Computed values

- monoclinic HfO2 (P21/c), Ba on Hf's site next to interstitial Cu, charge -3: r2SCAN (remark: such values missed their lab check, which had only other elements) initial-state Hf 4f binding-energy shift from the perfect crystal (one atom 2.7 Å from the defect's centre, the lower in value of 2 sorts there) -0.90 eV, initial-state Hf 4f binding-energy shift from the perfect crystal (one atom 2.7 Å from the defect's centre, the higher in value of 2 sorts there) -0.70 eV, initial-state Hf 4f binding-energy shift from the perfect crystal (one atom 2.9 Å from the defect's centre) -0.92 eV, initial-state Hf 4f binding-energy shift from the perfect crystal (one atom 3.9 Å from the defect's centre) -0.91 eV